First-principles data

C2* on O-precovered Ru(0001), 7.9 O nm⁻², lateral cell area: 1.02 nm² by rev-vdW-DF2 (remark: the layer rearranges into a higher form than its reference, and a lower one may exist) -> minimum adsorbate–surface C–Ru distance 2.03 Å, C–C bond distance in the adsorbate 1.34 Å